Computed values

m-HfO$_2$, complex formed by hafnium-site scandium and lithium at an interstitial site, charge +1, spin 1/2, about C1 symmetry, nucleus: Hf with 7 O at 2.03 to 2.27 Å, 2.27 Å from the atom with the most spin by r2SCAN on HSE06 geometries (remark: the isotropic part lacks core polarization) → ¹⁷⁷Hf isotropic hyperfine parameter a$_{iso}$ -11.1 MHz, dipolar ¹⁷⁷Hf hyperfine coupling constant T (A∥ = a$_{iso}$ + 2T) -0.32 MHz
HfZrO$_4$ (No. 7), complex formed by hafnium-site magnesium and oxygen-site nitrogen, polar orthorhombic phase, Hf and Zr in alternate (001) planes, charge +2, spin 1/2, on the O site with 2 Hf and 1 Zr at a mean 2.11 Å, about C1 symmetry, nucleus: Hf with 6 O at 2.06 to 2.24 Å and 1 N at 2.31 Å, 2.31 Å from the atom with the most spin by hybrid DFT (HSE06) (remark: the isotropic part lacks core polarization) → ¹⁷⁷Hf isotropic hyperfine parameter a$_{iso}$ -8.33 MHz, dipolar ¹⁷⁷Hf hyperfine coupling constant T (A∥ = a$_{iso}$ + 2T) 0.93 MHz